Calculated properties

bare (100) face of TiN, N atom (in NH2; bonded to 2 H, and to Ti of the surface) of the adsorbed product of the step NH3 → NH2* + H* (NH3 dissociates at a bond to H), coverage 0.86 per nm² / RPBE ΔSCF on r²SCAN+rVV10 geometries (remark: its lab check passed, but had no case like this; the program warned about the relaxation's electronic state; the product may have lower forms) / N 1s binding energy (referenced to the Fermi level, calibrated to one measured line): 397.34 eV / EB(N 1s) − EB(substrate N 1s): 0.12 eV
bare Pt(111), band of the Mo-O stretch of O bonded to Mo and Pt (one mode per cell) at the reacting site after the step MoO2Cl2 → MoO2Cl* + Cl*, 1.1 nm² cell / rev-vdW-DF2 (remark: not checked against measurements; the product may have lower forms) / absolute IR intensity A per cell (E-field perpendicular to the surface): 0.5 km/mol
amorphous In-Ga-Zn oxide (In:Ga:Zn = 3:1:1), O atom (bonded to 2 In and 2 Ga; 3.01 Å from the defect) at an O vacancy holding two H (charge +2; as one H on metal and a hydroxyl; the missing O was bonded to 2 In and 1 Ga; nearest metals Ga at 1.7 Å, In at 2.3 Å, In at 2.9 Å, In at 3.3 Å and Zn at 3.4 Å) / LAK on r²SCAN geometries (remark: such values missed their lab check; a learned potential made the glass; includes a lasting rearrangement of the glass) / ¹⁷O C_Q: 4.36 MHz
gas-phase protolysis MoO2(acac)2 + N2H4 → MoO2(NH2NH)(acac) + Hacac, Hacac: acetylacetone (enol), acac: acetylacetonate / transition-state theory with Eckart tunneling on PW6B95-D3(BJ)//ωB97X-D3(BJ) (remark: the same calculation in ωB97M-V missed its lab check on rates) / decadic logarithm of the reaction rate constant in cm³ per molecule per second at 100 °C in the high-pressure limit: -17.2 / decadic logarithm of the reaction rate constant in cm³ per molecule per second at 200 °C in the high-pressure limit: -16.7 / decadic logarithm of the reaction rate constant in cm³ per molecule per second at 300 °C in the high-pressure limit: -16.3 / decadic logarithm of the reaction rate constant in cm³ per molecule per second at 400 °C in the high-pressure limit: -16.0
lanthanum-doped Hf0.25Zr0.75O2, monoclinic P21/c polymorph, 12.5% cation-site substitution, 3.12% of O sites vacant as compensation, stress-free, one quasi-random Zr21Hf7La4O62 cell / r²SCAN+rVV10 / mean Bader charge on La atoms: 2.15 e / mean Bader charge on Zr atoms: 2.67 e / mean Bader charge on Hf atoms: 2.71 e / mean Bader charge on O atoms: -1.35 e
reaction Ir(C2H4)2(acac)* → Ir(C2H4)(acac)* + C2H4* on Ir(111) precovered with 5.0 C2H5 per nm², 1.61 nm² cell, acac: acetylacetonate / harmonic transition-state theory on optB88-vdW//rev-vdW-DF2 (remark: the same calculation in rev-vdW-DF2 missed its lab check on clean surfaces' barriers; DFT didn't follow the whole path; may be too fast, as any rise to the separated fragments isn't counted) / log10(k1/s⁻¹), forward step, T = 200 °C: -7.3 / log10(k1/s⁻¹), forward step, T = 300 °C: -3.6 / log10(k1/s⁻¹), forward step, T = 400 °C: -1.0
β-Si3N4(0001) slab with 6.0 NH2 and 6.0 NH surface sites per nm², reaction N-H* + Mg(EtCp)2 → N-Mg(EtCp)* + EtCpH (first ligand exchange), 1.50 nm² cell / r²SCAN+rVV10 (remark: not checked against measurements; includes a rearrangement after desorption) / desorption energy of the gas-phase product: -0.02 eV
amorphous InGaZnO4 with no adsorbates, band of the umbrella of CH3 bonded to Al (the lower in wavenumber of 2 such; one mode per cell) at the reacting site before the step AlMe2* → AlMe* + Me* (earlier: AlMe3 monomer dissociates at its bond to Me), 1.2 nm² cell / r²SCAN+rVV10 (remark: not checked against measurements; one small patch, and a learned potential made the glass) / absolute IR intensity A per cell (E-field perpendicular to the surface): 0.3 km/mol
reaction Mo(CH2CHCH2)Cp(CO)2* → Mo(CH2CHCH)Cp(CO)2* + H* on Mo(110) precovered with 9.1 NH per nm², 1.75 nm² cell / rev-vdW-DF2 (remark: the layer has a lower arrangement that the search missed; the layer rearranges into a higher form than its reference, and a lower one may exist) / dTS(C-H), breaking bond: 1.44 Å / rigid-slab imaginary frequency at the first-order saddle point, given as a positive number: 1048 1/cm / net Bader charge of the adsorbate at the transition state: -2.90 e / zero-point energy correction to the forward activation energy: -0.14 eV
La2Si2O7 (amorphous), reaction La-O + NH3 → La-NH2 + H-O of one molecule with one La-O bond, at one 2.36 Å bond picked for a low transition state, with the attacked La bonded to 7 O, and the leaving O to 3 La at angles of 109° and 110° to the bond / r²SCAN+rVV10 (remark: a learned potential made the glass) / calculated zone-center band gap of the bare supercell before adding the molecule: 4.51 eV / calculated cell bandgap at the Γ point with the molecule adjacent, prior to reaction: 4.57 eV
Si4O5N2 (amorphous), reaction Si-N + HBr → Si-Br + H-N of one molecule with one Si-N bond, at one 1.75 Å bond picked for a low transition state, with the attacked Si bonded to 2 O and 2 N, and the leaving N to 3 Si at angles of 115° and 129° to the bond / r²SCAN+rVV10 (remark: this method missed its lab check on reaction energies; a learned potential made the glass; the attacked bond doesn't fully break) / Gibbs free energy of reaction at 25 °C with each gas at 1 bar: 0.38 eV / Gibbs free energy of reaction at 400 °C with each gas at 1 bar: 0.97 eV / Gibbs free energy of reaction at 900 °C with each gas at 1 bar: 1.74 eV
amorphous In-Ga oxide (In:Ga = 3:1), Ga atom (neighbours O at 1.82, 1.86 and 1.87 Å; H at 1.55 Å; nearest metal Ga at 3.03 Å; 1.55 Å from the defect) at an O vacancy holding two H (charge 0; as two H on metals; the missing O was bonded to 2 In and 2 Ga; nearest metals Ga at 1.8 Å, In at 2.3 Å, Ga at 2.5 Å, In at 2.6 Å and Ga at 3.5 Å) / HSE06 ΔSCF on r²SCAN geometries (remark: not checked against measurements; a learned potential made the glass) / ΔEB(Ga 2p) with respect to the pristine-film Ga average: -0.16 eV
α-cristobalite SiO2(101) with 4.9 single silanols per nm², band of the bend of OH bonded to Hf and Si (the lower in wavenumber of 2 such; one mode per cell) at the reacting site after the step Ta-O-H* + HfCl4 → Ta-O-HfCl3* + HCl (earlier: TaCl5 binds at O-H and loses Cl as HCl, then H2O replaces the grafted group's Cl with OH, releasing HCl (four times)), 1.6 nm² cell / rev-vdW-DF2 (remark: not checked against measurements; the product may have lower forms; less sure, as it couples to atoms that were held) / absolute IR intensity A per cell (E-field perpendicular to the surface): 16 km/mol
aqueous cleavage of the Si-Si bond of SiH2-Si on an edge of a ten-atom cage cut from silicon and capped with H, as on a (100) face (a cluster model of silicon) by acid hydrolysis with H3O⁺, 3 further explicit waters, etchant at 1 mol/L, direct path with no adduct / ωB97M-V/C-PCM//B3LYP-D4 (remark: this method missed its lab check; probably too high, as the hydronium must stay beside the bond) / Gibbs free energy of the reactant complex relative to the separated reactants at 25 °C: 42.3 kJ mol⁻¹ / ΔG(separated reactants → TS, 25 °C) for concerted Si–O formation, Si–Si cleavage and 2 H transfers: 190.2 kJ mol⁻¹ / relative free energy of the product complex (PC) at 25 °C, with the sum of the isolated reactants set to zero: 11.1 kJ mol⁻¹
surface reaction (CH3)2NNH2_ads → CH3N(CH2)NH2_ads + H_ads on Ru(0001) with 4.9 × 10¹⁴ cm⁻² of preadsorbed C2H5, 1.02 nm² cell / r²SCAN+rVV10//rev-vdW-DF2 (remark: the same calculation in rev-vdW-DF2 missed its lab check on clean surfaces' barriers; the layer has a lower arrangement that the search missed; the search may have missed a lower arrangement of the layer; any barrier to entering the layer is left out) / Ea,app (from the gas-phase reactant): -0.31 eV
amorphous oxide with a metal composition of In:Ga:Zn = 3:2:1, Zn atom (bonded to 4 O; 3.80 Å from the defect) at an O vacancy (charge 0; the missing O was bonded to 1 In, 1 Ga and 1 Zn; nearest metals Zn at 1.5 Å, Ga at 1.7 Å, In at 2.5 Å, In at 3.1 Å and Ga at 3.4 Å) / DFT-r2SCAN (remark: not checked against measurements; a learned potential made the glass; with the core hole its sign may differ) / initial-state chemical shift of the Zn 1s binding energy from its mean in the defect-free film: 0.26 eV / initial-state chemical shift of the Zn 1s XPS binding energy from the same atom's defect-free value: -0.03 eV
Ni [Fm-3m], W on Ni's site next to a vacancy of Ni, in the lowest form on its migration path / DFT-PBEsol (remark: the same calculation in RPBE missed its lab check) / V_rel: 1.0 Å^3
the third transition state in the aqueous cleavage of the Sn-O bond of SnF3-OSi(OH)3 (a cluster model of a silicate of Sn) by H2O2 (keeping its O-O bond), 3 further explicit waters, etchant at 1 mol/L, a path on which the metal first binds the new group; at this point: Sn-O breaks / B3LYP-D4/C-PCM / distance between the central Sn and the leaving O: 2.700 Å / magnitude of the imaginary vibrational frequency: 74 1/cm
hydroxylated monoclinic HfO2(001) surface bearing 7.6 bridging OH per nm², reaction O-H* + O-Zr(C5H5)(NMe2)2* → (O)2Zr(C5H5)(NMe2)* + HNMe2 (later ligand exchange; following O-H* + ZrCp(NMe2)3 → O-Zr(C5H5)(NMe2)2* + HNMe2; the grafted Zr is bonded to two O and one OH of the surface), 1.06 nm² cell / HSE06-D3(BJ)//r²SCAN+rVV10 (remark: not checked against measurements) / reaction energy to the separated products: 0.18 eV / reaction energy, separated-product limit, at the best site found: 0.06 eV / ΔEr to the adsorbed state, before desorption: -1.19 eV / desorption energy of the gas-phase product: 1.37 eV
binding of C10H12N2O8⁴⁻ to [Co(H2O)6]³⁺ in water to give [Co(C10H12N2O8)]⁻ and 6 H2O, ligand, in any protonation state: ethylenediaminetetraacetate / r²SCAN-D4/SMD//B3LYP-D4 with 12 explicit outer waters (remark: the same calculation in ωB97M-V/SMD missed its lab check; the method's mean absolute error on like measurements is 2.9 log units) / log10 of the stability constant at 25 °C: 58.2
LaAlO3 (amorphous), reaction Al-O + HF → Al-F + H-O of one molecule with one Al-O bond, mean over 2 typical bonds / r²SCAN+rVV10 (remark: this method missed its lab check on reaction energies; a learned potential made the glass; the search is unsure in glasses with a metal; many such bonds gave no path; at some sites the attacked bond doesn't fully break; at some sites it includes a lasting rearrangement of the glass) / energy change on reaction, starting from the free gas and the gas-free glass (negative when favoured): -0.55 eV
homogeneous gas-phase protolytic reaction between RuOF4 and CH3OH producing RuO(CH3O)F3 and HF / transition-state theory with Eckart tunneling on CCSD(T)//ωB97X-D3(BJ) (remark: the same calculation in ωB97M-V missed its lab check on rates; overstated, as the saddle lies below the reactants; its basis overbinds saddles with such heavy atoms, so the barrier is probably too low) / decadic logarithm of the reaction rate constant in cm³ per molecule per second at 100 °C in the high-pressure limit: -12.1 / decadic logarithm of the reaction rate constant in cm³ per molecule per second at 200 °C in the high-pressure limit: -12.5 / decadic logarithm of the reaction rate constant in cm³ per molecule per second at 300 °C in the high-pressure limit: -12.7 / decadic logarithm of the reaction rate constant in cm³ per molecule per second at 400 °C in the high-pressure limit: -12.9
tetragonal SrTiO3 [I4/mcm], Cr_Ti, net spin 2 μB at charge 0 and 3 μB at charge -1 / DFT-HSE06 (remark: depends on the cell's size; may include a distortion of the host itself) / (0/1-) thermodynamic transition level above the valence band edge: 1.29 eV / (0/1-) thermodynamic transition level below the conduction band edge: 2.06 eV
gas-phase protolysis Sc(Me-amd)Cp2 + HI → Sc(Me-amd)CpI + CpH, Me-amd: N,N'-dimethylacetamidinate / ωB97X-D3(BJ) / Sc–C interatomic distance for the bond that reacts in the first reactant: 2.47 Å / Sc–C Mayer bond order in the first reactant (reacting bond): 1.74 / Hirshfeld charge of Sc in the first reactant: 0.42 e / length of the reacting H–I bond in the second reactant: 1.61 Å / Mayer's bond order for the reacting hydrogen-iodine bond in the second-listed reactant: 0.99